Simulation summary

Compound & Space group & Case & Method & Remark & Result \\
\hline
clean Cu(111) & - & HfCl4 adsorbed on a full inhibitor layer of acetylacetone (enol) (bound by Hacac → C5H7O2* + ½ H2; 2.7 per nm²), less one molecule per cell,, 1.48 nm² cell & transition-state theory on rev-vdW-DF2//r2SCAN+rVV10 & not checked against measurements; its electronic state is in doubt; the inhibitors move aside, over an unknown barrier; with estimated vibrations & Arrhenius desorption activation energy of the intact molecule at 250 °C 1.83 eV; log10 of the molecular desorption rate constant in s⁻¹ at 150 °C -5.0; log10 of the molecular desorption rate constant in s⁻¹ at 250 °C -0.8; log10 of the molecular desorption rate constant in s⁻¹ at 350 °C 2.0 \\
Si(001)–Si4O5N2 interface & - & Si atom (bonded to 2 O at 1.63 to 1.64 Å and 2 N at 1.71 to 1.75 Å; 3.9 Å from the defect's centre; 1.9 Å into the amorphous Si4O5N2 from the interface) at interstitial H (charge -1; 1.9 Å into the Si from the interface) in a stack & PBEsol ΔSCF on HSE06 geometries & atoms' shifts narrowly missed their lab check; one small model of the interface; the frozen core made Si's shifts 12% too large in test molecules; includes this model's interface dipole & Si 2p core-level binding-energy shift ΔEB from the average peak position inside the pristine silicon 2.41 eV; initial-state (IS) core-level shift ΔEIS of Si 2p, with the mean binding energy inside the defect-free silicon taken as zero 0.86 eV; final-state relaxation part of the Si 2p chemical shift vs. the average line inside defect-free silicon 1.55 eV \\
transition state for gas-phase oxidative addition of Si2H6 to Co(CO)2(NO) to give Co(SiH3)2(CO)2(NO) & - & singlet path, step 1 of 2 & ωB97X-D3(BJ) & spin-contaminated & magnitude of ν_imag 166 cm^-1; sum of Hirshfeld charges on the atoms of the first reactant -0.05 e; magnitude of the net spin population on the first reactant's atoms 0.03 \\
the reaction CC(O)O* → CO2* + C* on Mo(321) & - & - & optB88-vdW//rev-vdW-DF2 & the same calculation in rev-vdW-DF2 missed its lab check; the saddle has no imaginary mode on a rigid slab; the barrier may be too low, as DFT didn't follow the whole path & energy barrier for the surface reaction from the adsorbed initial state 0.93 eV \\
an extra Mg atom in amorphous SiBCN with 8% H & - & charge +2, Fermi level at mid-gap, mean over cells' lowest sites & DFT (r2SCAN) & not checked against measurements; the glass is a bond-switching model; the guest binds to a flaw of the glass in some cells; the glass settled further in some cells & solution energy relative to bulk Mg -0.74 eV; E_sol vs. isolated Mg atom -2.45 eV \\
a-SiBCN (8 at.% H, Si28B24N54C8H10 supercell) & - & reaction B-N + H2O → B-OH + H-N of one molecule with one B-N bond, at one 1.45 Å bond picked for a low transition state, with the attacked B bonded to 3 N, and the leaving N to 1 H and 2 B at angles of 104° and 118° to the bond, in the product & r2SCAN+rVV10 & the glass is a bond-switching model; the attacked bond doesn't fully break & atoms-in-molecules (AIM) charge on the B undergoing attack 2.32 e; QTAIM charge of the leaving N atom -1.73 e; net atomic charge of the molecule's O from Bader analysis -1.40 e; atoms-in-molecules (AIM) net charge of the transferred hydrogen 0.45 e \\
rhombohedral YOF & R-3m & interstitial P & hybrid DFT (HSE06) & this charge state isn't settled & r_min(P–O), charge state q = +5 1.53 angstrom; r_min(P–O), charge state q = +3 1.60 angstrom; r_min(P–O), charge state q = +1 1.68 angstrom; r_min(P–O), charge state q = -1 1.70 angstrom; r_min(P–Y), charge state q = -3 2.46 angstrom \\
a-Si3N4 with 4.3 NH2/nm² and 4.3 NH/nm² & - & (3-aminopropyl)triethoxysilane adsorbed, 1.16 nm² cell & rev-vdW-DF2//r2SCAN+rVV10 & not checked against measurements; crowded by its periodic images; one patch of a glass that a learned potential made; the slab has a lower form & energy of molecular adsorption, with negative values meaning bound -1.25 eV \\
isolated neutral Zr–Bi diatomic system & - & lowest electronic state found, relative to the separate atoms & scalar-relativistic r2SCAN & not checked against measurements; r2SCAN's free Zr atom has a configuration that isn't the lowest in CCSD(T); lacks spin-orbit coupling, which matters here & interaction energy at a separation of 1.1 Å 198.3 eV; interaction energy at a separation of 1.2 Å 133.9 eV; interaction energy at a separation of 1.3 Å 90.95 eV; interaction energy at a separation of 1.4 Å 61.87 eV; interaction energy at a separation of 1.5 Å 42.06 eV; interaction energy at a separation of 1.6 Å 28.57 eV \\
amorphous Ga2O3 & - & Ga atom (neighbours O at 1.88, 1.92 and 1.93 Å; nearest metal Ga at 3.06 Å; 1.87 Å from the defect) with the most spin in its sphere at an O vacancy (charge +1; the missing O was bonded to 3 Ga; nearest metals Ga at 1.9 Å, Ga at 2.4 Å, Ga at 3.0 Å, Ga at 3.2 Å and Ga at 3.7 Å) & HSE06 on r2SCAN geometries & not checked against measurements; a learned potential made the glass; this method's Ga and In couplings were 30 to 70% too small in two measured radicals; the isotropic part lacks core polarization; this form is never the stable one in HSE06 & isotropic component of the ⁶⁹Ga hyperfine coupling tensor 4000 MHz; principal ⁶⁹Ga hyperfine coupling constant of smallest magnitude 3919 MHz; principal ⁶⁹Ga HFCC (middle in magnitude) 3921 MHz; ⁶⁹Ga HFC tensor principal value of greatest magnitude 4160 MHz \\
rutile magnesium difluoride & - & As_Mg & DD-RSH-CAM & - & spectral width of the emission at T = 300 K (h⁺ capture, initial q = 0) 1.00 eV \\
interstitial O in a metal/insulator/metal stack of amorphous Al2O3 between W(110) electrodes, with 6.2 more O per nm² & - & 3.3 Å inside the electrode from interface 1, 8.8×10¹³ per cm² & DFT (r2SCAN) & one site in one model & length of the shortest bond formed by the O atom, with W 1.95 angstrom; net Bader charge of the O atom -1.32 e \\
gaseous SnH3(NHMe)⁻ & - & doublet, anion of: trihydrido(methylamido)tin & ωB97X-D3(BJ) & the ion is at best metastable & q_Hirshfeld(Sn) -0.05 e; lowest Hirshfeld charge of any monatomic H ligand on the Sn centre -0.21 e; max q_Hirshfeld(terminal H on central Sn) -0.16 e; Hirshfeld charge on the methylamido ligand -0.42 e; Sn Hirshfeld spin population 0.53; minimum Hirshfeld spin population ρs among H atoms bonded only to the central Sn 0.00 \\
clean Si(001)-2×1, strained by −1.5% in its plane & - & reaction SiH2Cl2(g) → SiH2Cl* + Cl* (dissociative adsorption; the two halves go to the two atoms of one dimer) at whichever two nearby dimer atoms give the lowest path (bare Si and bare Si), 2.29 nm² cell & transition-state theory on rev-vdW-DF2//r2SCAN+rVV10 & r2SCAN+rVV10 missed its lab check on barriers & log10 of the reaction rate per free site in s⁻¹ from the gas at 1 Torr and 400 °C 2.8; log10 of the reaction rate per free site in s⁻¹ from the gas at 1 Torr and 600 °C 2.4; log10 of the reaction rate per free site in s⁻¹ from the gas at 1 Torr and 800 °C 2.3; log10 of the reaction rate per free site in s⁻¹ from the gas at 1 Torr and 1000 °C 2.2; log10[k(400 °C)/s⁻¹], starting from the adsorbed state 11.1; log10[k(600 °C)/s⁻¹], starting from the adsorbed state 11.3 \\
free-standing (011) slab of polar orthorhombic (Pca21) Hf0.5Zr0.5O2 with 8 cation layers & - & polar axis c, Hf and Zr in alternate planes, with 2 × (F⁻ added on the positive face and O replaced by F on the negative face) per 37 Å² cell, faces named by its polarization as cut & one-shot HSE06 on r2SCAN+rVV10 orbitals and geometries & not checked against measurements; the film left that phase as it relaxed, and what it became depends on the search & surface excess energy per unit area, averaged over the top and bottom surfaces and referenced to the crystal and free HF and H2O at 0 K 0.642 J m-2; ΔE vs. bulk m-phase (P21/c) and free HF and H2O at 0 K 253.9 meV per cation \\
reaction MoI* + H* → Mo* + HI* on Mo/N-terminated β-Mo2N(001) & - & - & optB88-vdW//rev-vdW-DF2 & this method puts whole depositions too far uphill & reaction energy with each species adsorbed separately 2.19 eV \\
the reaction Ru(cymene)(chd)* → Ru(cyclo[CH2CHCHCHCHCH])(cymene)* + H* on Ru(0001) precovered with 5.0 H per nm² & - & 1.59 nm² cell, chd: 1,3-cyclohexadiene, cymene: p-cymene & rev-vdW-DF2 & the search may have missed a lower arrangement of the layer & breaking C-H bond distance at the TS 1.54 angstrom; absolute value of the transition-state imaginary frequency, frozen slab 899 cm^-1; net Bader charge on the adsorbate in the activated complex 0.04 e; E_ZPE(TS) − E_ZPE(IS) -0.11 eV \\
In-Ga-Zn oxide (amorphous, 2:1:1 metal atomic ratio) & - & O atom (neighbours Zn at 1.96 Å (which has 4 O), In at 2.10 Å (6 O), In at 2.12 Å (5 O), In at 2.30 Å (6 O)), defect-free, quenched sample 4 & HSE06 ΔSCF on r2SCAN geometries & not checked against measurements; a learned potential made the glass & O 1s XPS binding energy shift vs. the mean over O atoms in the defect-free film -0.27 eV \\
clean W(110) & - & surface W atom (bonded to 10 W, and to O and N of the adsorbate; 0.1 Å above the adsorbate-free surface's top heavy atom) beside intact adsorbed NO, coverage 0.88 per nm² & r2SCAN ΔSCF on r2SCAN+rVV10 geometries & its lab check passed, but had no case like this; at best metastable, as a reacted form is lower & Fermi-referenced W 4f7/2 XPS binding energy calibrated to a single measured peak 31.67 eV; W 4f7/2 relative binding energy (substrate line set to zero) 0.28 eV; W 4f7/2 CLS in the initial-state approximation, relative to the substrate peak 0.37 eV; ΔBE_final(W 4f7/2) vs. substrate peak -0.09 eV \\
free sheet of graphene & - & etch step ClF3(g) → ClF2 (near the surface, with no covalent bond to it) + F (on 1 C), where the ClF2 is held as an anion (ClF3 breaking its Cl-F bond), 1.30 nm² cell & transition-state theory on rev-vdW-DF2//r2SCAN+rVV10 & not checked against measurements & log10(k/s⁻¹) from the start of the reaction path at 25 °C 9.0; log10(k/s⁻¹) from the start of the reaction path at 250 °C 10.7; log10(k/s⁻¹) from the start of the reaction path at 600 °C 11.5 \\
gaseous ZrCp(NH2) & - & name: amido(cyclopentadienyl)zirconium & ωB97M-V without VV10//ωB97X-D3(BJ) & not checked against measurements & mean static electronic polarizability volume α′ 19.2 Å^3 \\
second intermediate in the aqueous cleavage of the Sn-O bond of Sn(OH)3-OZn(OH)(H2O)2 (a cluster model of an oxide of In, Ga, Zn or Sn, such as IGZO or ITO) by HF2⁻ & - & 3 further explicit waters, etchant at 1 mol/L, a path on which the metal first binds the new group; at this point: with the bond whole and a new group other than water on the metal & B3LYP-D4/C-PCM & - & distance between the central Sn and the leaving O 2.457 angstrom; Sn–F distance to the incoming group 2.058 angstrom; entering group–reaction centre–leaving group bond angle 83 ° \\
P-4m2 phase of Si3Ge with arsenic substituted for 6.25% of its germanium atoms (7.5×10²⁰ dopants per cm³) & - & ordered alloy, periodic array of neutral dopants, at the undoped r2SCAN lattice, no spin-orbit coupling & LAK on r2SCAN geometries & the same calculation in HSE06 missed its lab check; the sampled k-points may miss some valleys & EF − E_VBM 1.282 eV; electron conductivity effective mass 0.461 m_0; unscreened Drude plasma energy 1.50 eV \\
a-InGaZnO4 (low density, 5.24 g/cc) & - & Ga atom (bonded to 5 O; 3.90 Å from the defect) at an O vacancy (charge +2; the missing O was bonded to 2 In and 2 Zn; nearest metals In at 2.4 Å, Zn at 2.4 Å, Zn at 2.5 Å, In at 2.7 Å and Ga at 3.4 Å) & LAK on r2SCAN geometries & such values missed their lab check; a learned potential made the glass & gallium-71 quadrupolar coupling C_Q -9.4 MHz \\